Calculated properties

At the r2SCAN+rVV10 level, FrRa2SbBr2 (space group No. 164) shows a formation energy of -1.76 eV/atom.
At the r²SCAN level, Ni3Pt3GeSi2 (space group No. 189) shows a formation energy of -0.54 eV/atom.
According to r²SCAN, NaTiO2F (space group Pnma) has a formation energy of -3.05 eV/atom.
According to r²SCAN, W2OsB2 (space group No. 71) has a formation energy of -0.23 eV/atom.
According to r²SCAN, NaVMoO6 (space group No. 8) has a formation energy of -2.31 eV/atom.
At the GGA-PBE level, Er2Ir3PtSi4 (space group No. 115) shows a formation energy of -1.03 eV/atom.
At the r2SCAN+D4 level, LiBr (space group P63/mmc) shows a formation energy of -1.72 eV/atom. Measurements on LiBr (NaCl type, Fm-3m) find a formation enthalpy of -83.9 kcal/mol (298 K).
At the r²SCAN level, NaSbTe2 (space group No. 43) shows a formation energy of -0.54 eV/atom.
At the r²SCAN level, ZrBe2 (space group Fd-3m) shows a formation energy of -0.11 eV/atom.
At the r2SCAN+U level, KCoO2 (space group No. 154) shows a formation energy of -1.40 eV/atom.
At the r²SCAN level, NaTlS2 (space group No. 194) shows a formation energy of -0.65 eV/atom.
According to r²SCAN, In3AlN4 (space group No. 4) has a formation energy of -0.46 eV/atom.
According to r2SCAN+rVV10, Ba4(Se2)(SeH)2F4 (space group I4/mmm) has a formation energy of -2.50 eV/atom.
At the r²SCAN level, BaZnSn (space group P-6m2) shows a formation energy of -0.62 eV/atom.
According to r2SCAN+U, Sr3MgCoO6 (space group R-3c) has a formation energy of -2.59 eV/atom.
At the r²SCAN level, Cs10Cu9Cl20 (space group No. 2) shows a formation energy of -1.47 eV/atom.
At the r2SCAN+rVV10 level, K2AgBSe4 (space group No. 2) shows a formation energy of -0.64 eV/atom.
According to GGA-PBE, H3POF6 (space group No. 146) has a formation energy of -2.02 eV/atom.
According to r2SCAN+U, LiV2O5F (space group No. 8) has a formation energy of -2.46 eV/atom.
According to HSEsol, TlAl3Te5 (space group No. 8) has a formation energy of -0.51 eV/atom.
At the GGA-PBE level, Ni2MnF6 (space group No. 149) shows a formation energy of -1.88 eV/atom.
According to GGA-PBE, Na4NbO4Cl (space group No. 2) has a formation energy of -2.09 eV/atom.
According to r²SCAN, CaMg9O10 (space group Pmmm) has a formation energy of -2.95 eV/atom.
At the r²SCAN level, Y4MgP3 (space group No. 194) shows a formation energy of -1.36 eV/atom.